DFT results

Ga7AlAs8 (#216), interstitial iron, chemically ordered alloy, growth conditions giving the lowest formation energy, Δμ(Fe) = 0 eV with respect to elemental Fe; r2SCAN with HSE06 band edges (remark: a lower state may be missing; the defect may not keep this charge in a larger cell; not checked against measurements); E_f(q = +3, EF = E_VBM): 1.78 eV
zinc blende ZnS (#216), interstitial tungsten, best-case growth conditions for incorporation, μ_W = 0 eV with the elemental standard state as zero; r2SCAN with HSE06 band edges (remark: a lower state may be missing; an unsure finite-size correction; not checked against measurements); E_f(q = +4, EF = E_VBM): 1.96 eV; E_f(q = +3, EF = E_VBM): 1.35 eV
GaAlSb2 (#115), palladium replacing gallium, ordered alloy, under the most favorable growth conditions for the defect, Δμ_Pd = -1.36 eV and Δμ_Ga = -0.41 eV relative to the elemental phases; r2SCAN+rVV10 with HSE06 band edges (remark: a lower state may be missing; not checked against measurements); E_f(q = 0, EF = E_VBM): 2.69 eV; E_f(q = -1, EF = E_VBM): 3.03 eV; formation energy (EF = Eg/2): 2.49 eV
cubic Sc2O3 (Ia-3), Fe on Sc's site, on the 8a site with 6 O neighbours at a mean 2.12 Å, with the pure elements as reservoirs; HSE06 (remark: a hybrid suits this metal reservoir poorly; not checked against measurements); E_f(q = -1, EF = E_VBM): 8.71 eV